DFT results

LuNi2B2C (100) [I4/mmm, #139], 7.0 Å slab by DFT-PBE → E_vac − E_F 4.27 eV
WGe [P213], (001) surface, 10.0 Å film by DFT-r2SCAN → E_vac − E_F 4.42 eV
SrBi3, (111) film, about 12 Å thick, with Tl for the outermost Bi by PBE+D3(BJ) → E_vac − E_F 3.21 eV
Sc2In, (10-10) thin film, around 9 Å in thickness by revPBE → E_vac − E_F 3.56 eV
ordered TiGe0.5Si1.5 (100) [C2, #5], 4.2 Å slab by DFT-PBE → E_vac − E_F 4.09 eV
WN (10-10) [P63mc, #186], 5.0 Å slab by DFT-PBEsol → E_vac − E_F 5.00 eV [experiment: WN (phase not stated): work function = 5 eV (capacitor top electrode material)]
MnFe (110) [P4/mmm, #123], 8.6 Å slab by BLYP (remark: doubtful) → E_vac − E_F 4.47 eV
CoNiSi4 (11-20) [R-3m, #166], 3.8 Å slab by DFT-PBE → E_vac − E_F 4.75 eV
NiCu5 (110) [P4/mmm, #123], 5.3 Å slab by DFT-PBEsol → E_vac − E_F 4.84 eV
IrO2 [P42/mnm], (100) surface, 13.5 Å film by DFT-PBE → E_vac − E_F 6.12 eV
NiSi2, (111) thin film, around 9 Å in thickness by DFT-PBE → E_vac − E_F 4.50 eV
NiAs-type CrTe (11-20), 8.1 Å slab by DFT-PBEsol → E_vac − E_F 4.30 eV